Computed values

K$_{3}$InW$_{2}$O$_{9}$ (No. 164) was studied in r²SCAN shifted to the HSE06 gap, where its refractive index at long wavelengths equals 2.13, its electronic permittivity equals 4.53, its refractive index at 589 nm equals 2.21, its birefringence at long wavelengths equals 0.027, its birefringence at 589 nm equals 0.032 and its Abbe number equals 20.
Within r²SCAN shifted to the HSE06 gap, Cs$_{3}$HoNb$_{2}$O$_{8}$ (No. 164) is found to have a refractive index at long wavelengths of 1.80, an electronic permittivity of 3.26, a refractive index at 589 nm of 1.83, a birefringence at long wavelengths of 0.026, a birefringence at 589 nm of 0.027 and a Abbe number of 41.
Cs2RbMgH5 (Immm) was studied in r²SCAN shifted to the HSE06 gap, where its refractive index at long wavelengths equals 1.78, its electronic permittivity equals 3.16, its refractive index at 589 nm equals 1.83, its birefringence at long wavelengths equals 0.046, its birefringence at 589 nm equals 0.053 and its Abbe number equals 18.
Within r²SCAN shifted to the HSE06 gap, Cs$_{2}$WO$_{4}$ (No. 62) is found to have a refractive index at long wavelengths of 1.72, an electronic permittivity of 2.96, a refractive index at 589 nm of 1.75, a birefringence at long wavelengths of 0.011, a birefringence at 589 nm of 0.012 and a Abbe number of 44.
Within r²SCAN shifted to the HSE06 gap, CuGaHfSe3 (Cmcm) is found to have a refractive index at long wavelengths of 3.35, an electronic permittivity of 11.2, a refractive index at 589 nm of 3.84, a birefringence at long wavelengths of 0.237, a birefringence at 589 nm of 0.495 and an onset of direct absorption at 1 per μm of 1.33 eV.
Within r²SCAN+rVV10 shifted to the HSE06 gap, C$_{13}$H$_{21}$NO$_{3}$ (No. 4) is found to have a refractive index at long wavelengths of 1.58, an electronic permittivity of 2.50, a refractive index at 589 nm of 1.60, a birefringence at long wavelengths of 0.057, a birefringence at 589 nm of 0.061 and a Abbe number of 63.
Within r²SCAN+U shifted to the HSE06 gap, SrFeAlO$_{4}$ (No. 82) is found to have a refractive index at long wavelengths of 1.74, an electronic permittivity of 3.03, a refractive index at 589 nm of 1.77, a birefringence at long wavelengths of 0.065, a birefringence at 589 nm of 0.072 and a Abbe number of 31.
Within r²SCAN+rVV10 shifted to the HSE06 gap, C$_{3}$H$_{4}$N$_{8}$O$_{4}$ (No. 2) is found to have a refractive index at long wavelengths of 1.73, an electronic permittivity of 2.99, a refractive index at 589 nm of 1.76, a birefringence at long wavelengths of 0.244, a birefringence at 589 nm of 0.267 and a Abbe number of 30.
Within r²SCAN+U shifted to the HSE06 gap, Zn$_{2}$VO$_{4}$ (No. 74) is found to have a refractive index at long wavelengths of 2.17, an electronic permittivity of 4.73, a refractive index at 589 nm of 2.26, a birefringence at long wavelengths of 0.247, a birefringence at 589 nm of 0.299 and a Abbe number of 16.
Cs$_{3}$Ge$_{2}$Cl$_{9}$ (No. 156) was studied in r²SCAN+rVV10 shifted to the HSE06 gap, where its refractive index at long wavelengths equals 1.90, its electronic permittivity equals 3.60, its refractive index at 589 nm equals 2.09, its birefringence at long wavelengths equals 0.008, its birefringence at 589 nm equals 0.044 and its onset of direct absorption at 1 per μm equals 2.50 eV.
Within r²SCAN shifted to the HSE06 gap, Ba$_{5}$I$_{2}$O$_{12}$ (No. 62) is found to have a refractive index at long wavelengths of 1.86, an electronic permittivity of 3.46, a refractive index at 589 nm of 1.89, a birefringence at long wavelengths of 0.009, a birefringence at 589 nm of 0.009 and a Abbe number of 46.
TlBr$_{4}$ (No. 12) was studied in r²SCAN+rVV10 shifted to the HSE06 gap, where its refractive index at long wavelengths equals 2.03, its electronic permittivity equals 4.12, its refractive index at 589 nm equals 2.22, its birefringence at long wavelengths equals 0.154, its birefringence at 589 nm equals 0.266 and its onset of direct absorption at 1 per μm equals 2.41 eV.
Within r²SCAN+rVV10 shifted to the HSE06 gap, C$_{10}$H$_{24}$N$_{2}$O$_{2}$ (No. 4) is found to have a refractive index at long wavelengths of 1.58, an electronic permittivity of 2.51, a refractive index at 589 nm of 1.60, a birefringence at long wavelengths of 0.023, a birefringence at 589 nm of 0.025 and a Abbe number of 69.
Within r²SCAN shifted to the HSE06 gap, Ag2UO2(PO4)2 (C2/m) is found to have a refractive index at long wavelengths of 2.06, an electronic permittivity of 4.24, a refractive index at 589 nm of 2.61, a birefringence at long wavelengths of 0.375, a birefringence at 589 nm of 0.992 and an onset of direct absorption at 1 per μm of 2.30 eV.
KAu$_{3}$Te$_{2}$ (No. 164) was studied in r²SCAN shifted to the HSE06 gap + SOC, where its refractive index at long wavelengths equals 2.92, its electronic permittivity equals 8.53, its refractive index at 589 nm equals 3.55, its birefringence at long wavelengths equals 0.109, its birefringence at 589 nm equals 0.305 and its onset of direct absorption at 1 per μm equals 1.69 eV.
Within r²SCAN+U shifted to the HSE06 gap, NiIrSbO$_{6}$ (No. 102) is found to have a refractive index at long wavelengths of 2.66, an electronic permittivity of 7.07, a refractive index at 589 nm of 2.94, a birefringence at long wavelengths of 0.107, a birefringence at 589 nm of 0.650 and an onset of direct absorption at 1 per μm of 1.79 eV.
Rb$_{2}$Li$_{2}$PuO$_{4}$ (No. 12) was studied in r²SCAN shifted to the HSE06 gap, where its refractive index at long wavelengths equals 1.80, its electronic permittivity equals 3.26, its refractive index at 589 nm equals 1.83, its birefringence at long wavelengths equals 0.089, its birefringence at 589 nm equals 0.100 and its Abbe number equals 39.
Sr$_{3}$CeTh$_{2}$P$_{6}$ (No. 12) was studied in r²SCAN+rVV10 shifted to the HSE06 gap, where its refractive index at long wavelengths equals 3.33, its electronic permittivity equals 11.1, its refractive index at 589 nm equals 2.94, its birefringence at long wavelengths equals 0.316, its birefringence at 589 nm equals 0.010 and its onset of direct absorption at 1 per μm equals 1.41 eV.
Within r²SCAN+rVV10 shifted to the HSE06 gap, C10H28Cl2N2O2S2 (P-1) is found to have a refractive index at long wavelengths of 1.63, an electronic permittivity of 2.67, a refractive index at 589 nm of 1.65, a birefringence at long wavelengths of 0.066, a birefringence at 589 nm of 0.069 and a Abbe number of 55.
Within r²SCAN+rVV10 shifted to the HSE06 gap, C8H13NO7 (P-1) is found to have a refractive index at long wavelengths of 1.63, an electronic permittivity of 2.65, a refractive index at 589 nm of 1.65, a birefringence at long wavelengths of 0.277, a birefringence at 589 nm of 0.304 and a Abbe number of 40.
NaGdGeO$_{4}$ (No. 62) was studied in r²SCAN shifted to the HSE06 gap, where its refractive index at long wavelengths equals 1.74, its electronic permittivity equals 3.05, its refractive index at 589 nm equals 1.77, its birefringence at long wavelengths equals 0.029, its birefringence at 589 nm equals 0.031 and its Abbe number equals 48.
BaSeO$_{3}$ (No. 161) was studied in r²SCAN shifted to the HSE06 gap, where its refractive index at long wavelengths equals 1.91, its electronic permittivity equals 3.66, its refractive index at 589 nm equals 1.95, its birefringence at long wavelengths equals 0.136, its birefringence at 589 nm equals 0.148 and its Abbe number equals 35.
Within r²SCAN+rVV10 shifted to the HSE06 gap, ordered Na$_{2}$Se$_{0.8}$S$_{0.2}$ (No. 87) is found to have a refractive index at long wavelengths of 1.90, an electronic permittivity of 3.60, a refractive index at 589 nm of 1.99, a birefringence at long wavelengths of 0.000, a birefringence at 589 nm of 0.000 and a Abbe number of 12.
Within r²SCAN shifted to the HSE06 gap, Na$_{3}$Ba$_{2}$B$_{6}$O$_{12}$F (No. 176) is found to have a refractive index at long wavelengths of 1.59, an electronic permittivity of 2.54, a refractive index at 589 nm of 1.61, a birefringence at long wavelengths of 0.075, a birefringence at 589 nm of 0.078 and a Abbe number of 70.
Rb2FePu3O12 (C2/m) was studied in r²SCAN shifted to the HSE06 gap, where its refractive index at long wavelengths equals 2.30, its electronic permittivity equals 5.30, its refractive index at 589 nm equals 2.73, its birefringence at long wavelengths equals 0.149, its birefringence at 589 nm equals 0.544 and its onset of direct absorption at 1 per μm equals 2.16 eV.
Within r²SCAN shifted to the HSE06 gap, Ba3Lu2UO9 (P-3m1) is found to have a refractive index at long wavelengths of 1.99, an electronic permittivity of 3.96, a refractive index at 589 nm of 2.03, a birefringence at long wavelengths of 0.009, a birefringence at 589 nm of 0.011 and a Abbe number of 34.
Within r²SCAN shifted to the HSE06 gap, Mg2Ti3O8 (C2/m) is found to have a refractive index at long wavelengths of 2.11, an electronic permittivity of 4.45, a refractive index at 589 nm of 2.17, a birefringence at long wavelengths of 0.134, a birefringence at 589 nm of 0.148 and a Abbe number of 24.
K$_{2}$BiPaO$_{6}$ (No. 225) was studied in r²SCAN shifted to the HSE06 gap + SOC, where its refractive index at long wavelengths equals 2.08, its electronic permittivity equals 4.31, its refractive index at 589 nm equals 2.17, its Abbe number equals 13, its onset of direct absorption at 1 per μm equals 3.38 eV and its theoretical onset above band gap equals 0.52 eV.
AgCuF$_{6}$ (No. 148) was studied in r²SCAN shifted to the HSE06 gap, where its refractive index at long wavelengths equals 2.25, its electronic permittivity equals 5.05, its refractive index at 589 nm equals 2.53, its birefringence at long wavelengths equals 0.087, its birefringence at 589 nm equals 0.119 and its onset of direct absorption at 1 per μm equals 3.11 eV.
CsInSb (No. 12) was studied in r²SCAN+rVV10 shifted to the HSE06 gap, where its refractive index at long wavelengths equals 3.36, its electronic permittivity equals 11.3, its refractive index at 589 nm equals 3.73, its birefringence at long wavelengths equals 0.647, its birefringence at 589 nm equals 0.857 and its onset of direct absorption at 1 per μm equals 0.84 eV.
Cs$_{2}$MgI$_{3}$Br (No. 71) was studied in r²SCAN+rVV10 shifted to the HSE06 gap, where its refractive index at long wavelengths equals 1.85, its electronic permittivity equals 3.42, its refractive index at 589 nm equals 1.90, its birefringence at long wavelengths equals 0.034, its birefringence at 589 nm equals 0.042 and its Abbe number equals 25.
Li$_{2}$TlAlO$_{4}$ (No. 121) was studied in r²SCAN shifted to the HSE06 gap, where its refractive index at long wavelengths equals 1.91, its electronic permittivity equals 3.64, its refractive index at 589 nm equals 1.98, its birefringence at long wavelengths equals 0.061, its birefringence at 589 nm equals 0.059 and its Abbe number equals 15.